Computed values

Crystal & Space group & System & Functional & Remark & Result & experiment \\
\hline
Ni$_{2}$Co$_{2}$Ru & C2/m, No. 12 & (100) surface, 7.2 Å slab & DFT (PBEsol) & - & magnetic moment 0.92 Bohr magnetons per atom & - \\
monoclinic Cu2UP2O10 & C2/m & Cl dopant on an O site (ClO) (site 4 of 4), 1/20 substitution & DFT (r2SCAN) & - & calculated widest band gap in the vicinity of the Fermi level 1.036 eV; calculated E$_{LUMO}$ − E$_{HOMO}$ 0.000 eV & - \\
Heusler AlCo$_{2}$Nb & - & (110) surface, 6.3 Å slab & PBEsol+DMFT & - & largest long-lived d-shell local moment in the paramagnetic state 0.292 Bohr magnetons; largest instantaneous d-shell moment m$_{inst}$ 1.751 Bohr magnetons; quasiparticle mass enhancement 1.394 & - \\
Cr$_{2}$La$_{2}$CSi$_{2}$ & I4/mmm, No. 139 & Sb$_\text{Si}$, x_Sb = 25% & r2SCAN+SOC & - & DOS near E$_{F}$ (about ±0.4 eV) 0.835 states/eV per atom & - \\
In$_{3}$RhIr$_{2}$Mg$_{3}$ & P$\bar{6}$2m, No. 189 & (10$\bar{1}$0) surface, 19.9 Å slab & r2SCAN+SOC & - & work function φ 4.12 eV & - \\
cubic Y2O3 & Ia-3 & - & DSH & - & calculated widest band gap in the vicinity of the Fermi level 7.099 eV; calculated E$_{LUMO}$ − E$_{HOMO}$ 7.099 eV & band gap = 5.6 eV (approximate) \\
CdHg3Se2Te2 & R3m & neutral Cd vacancy, 32-atom cell, from the pure elements & hybrid DFT (HSE06) & doubtful: it includes the strain energy of another functional's geometry & energy of formation 3.23 eV & - \\
AgCa$_{5}$ & P4/mmm, No. 123 & - & PET-OMAD-S (machine-learned potential) & - & average volume per atom 34.9 A^3/atom & - \\
K2NiF4-type CoK$_{2}$F$_{4}$ & - & (001) surface, 6.5 Å slab & DFT (PBEsol) & - & surface formation energy 0.20 J m⁻² & - \\
PbRuLaSi & P2$_{1}$/m, No. 11 & - & DFT (PBEsol) & - & average volume per atom 21.9 A^3/atom & - \\
HfB$_{2}$ & P$\bar{3}$m1, No. 164 & S$_\text{B}$, 1-in-36 replacement & MN15-L & - & DOS near E$_{F}$ (about ±0.4 eV) 0.167 states/eV per atom & - \\
In$_{3}$Cd$_{3}$Pd$_{2}$ & Amm2, No. 38 & - & PET-OMat-S (machine-learned potential) & - & polycrystalline shear modulus in the Voigt-Reuss-Hill approximation 15.62 GPa; aggregate Young's modulus Y (VRH) 43.19 GPa; maximum phonon frequency at Γ (simulation cell) 154.4 cm-1; Hill-averaged Poisson ratio 0.383; polycrystalline longitudinal sound velocity 3.080 km s⁻¹; shear sound speed (polycrystalline) 1.343 km s⁻¹ & - \\